Simulation summary

| Crystal | System | Functional | N↑ − N↓ in the atom's Voronoi cell [electrons] |
|---|---|---|---|
| monoclinic HfO2 | defect pair of tantalum at the hafnium position and zirconium at the hafnium position, charge -1, spin 1, about C1 symmetry, nucleus: Hf with 7 O at 2.06 to 2.25 Å, 3.39 Å from the atom with the most spin | PBEsol on HSE06 geometries | 0.022 |
| beta-SiC | defect pair of boron at the silicon position and boron at the silicon position, 3C polytype, charge -1, spin 1/2, about Cs symmetry, nucleus: Si with 4 C at 1.88 to 1.90 Å, 4.92 Å from the atom with the most spin, mean of 2 alike | PBEsol on HSE06 geometries | 0.011 |